Simulation summary

| formula | symmetry | system | method | work function φ [eV] |
|---|---|---|---|---|
| FeAl$_6$Ge$_2$(10-10) surface | No. 189 | 17.5 Å film | r2SCAN | 4.00 |
| Zr$_4$GaPN$_2$(11-20) surface | No. 187 | 5.0 Å film | PBEsol | 3.50 |
| PdGeBi | C2/m | (100) surface, 8.8 Å film | HSE06 | 4.32 |
| AgCu5 | Cmmm | (010) surface, 5.5 Å film | PBEsol | 4.71 |